[PBEsol] L12 Ir3Ta [#221] (remark: without LO-TO splitting): highest zone-center phonon = 178 cm⁻¹
[MACE-MPA-0 (machine-learned potential)] Al5InPAs5 [#8]: elastic Debye temperature = 341.5 K